Calculated properties

At the r2SCAN with HSE06 band edges level, an Al atom occupying a Si lattice site (AlSi) in coesite (silicon dioxide) (Wyckoff position 8f (0.22, 0.41, 0.46), at the chemical potential limit most favorable to the defect) (remark: further charges may be stable) shows a defect formation energy with EF halfway between the VBM and CBM of 0.27 eV.

At the r2SCAN+rVV10 with HSE06 band edges level, antisite P on the In sublattice (PIn) in CuPt-ordered In2AsP (R3m) (site at 0 0 0, multiplicity 3, Wyckoff letter a) shows a (2+/1+) charge transition level above the VBM of 0.73 eV, a (2+/1+) charge transition level below the CBM of 0.10 eV, a (1+/0) charge transition level above the VBM of 0.79 eV and a (1+/0) charge transition level below the CBM of 0.04 eV.

At the DFT-r2SCAN level, the (001) face of orthorhombic dithorium oxide phosphate (Cmce) (terminated by O over P) shows a surface energy of 0.93 J/m2.

According to DFT-r2SCAN, the (100) face of tetragonal Sc5MgCo4 (P4/mmm) (terminated by Co (out of MgCo4) over 5 Sc and, on the other side, terminated by MgCo3 (out of MgCo4) over 5 Sc) has an average surface energy of 1.85 J/m2 and a directionally averaged mean tensile surface stress f of 0.8 N/m.

According to r2SCAN on a learned potential's paths, O migration by the vacancy mechanism in 6H-SrIrO3 (C2/c) (path: the easiest that leads in all three directions) has a migration energy for three-dimensional diffusion of 1.86 eV.

According to r2SCAN+rVV10, the (001) face of tetragonal CsAl(NH2)4 (P4/n) (terminated by 4 H over Cs, from the bulk band edges) has an ionization potential (IP) of 4.32 eV.

According to DFT-r2SCAN, the (100) face of tetragonal DyAgSe2 (I41md) (terminated by DyAgSe2 over DyAgSe2) (remark: 4f levels left out) has a calculated surface band gap of 0.83 eV.

At the r2SCAN+U level, the (110) face of monoclinic BiVSbO6 (C2/c) (terminated by Bi2O4 over VSb, from the bulk band edges) shows an electron affinity (EA) of 4.04 eV.

According to DFT-HSE06, the (101) face of tetragonal Ca2ZnSi2O7 (P-421m) (terminated by O (out of 3 O) over Ca, 2 O (out of 3 O) and Si, from the bulk band edges) has an ionization potential (IP) of 7.44 eV.

At the DFT-HSE06 level, the (101) surface of CaMnSn (P4/nmm) (ending in Ca over Mn, from the bulk band edges) shows an ionization potential (IP) of 2.54 eV.

At the DFT-HSE06 level, the (101) surface of In3AlSb4 (I-42m) (ending in Sb over In, from the bulk band edges) shows an ionization potential (IP) of 4.69 eV.

According to DFT-r2SCAN, migration of the Au interstitial in rhombohedral lanthanum aluminum oxide (R-3c) (rhombohedral, singly negative) has a migration energy for two-dimensional diffusion in the (1 -1 2) plane of 0.91 eV and an upper limit of the migration energy for three-dimensional diffusion of 1.13 eV.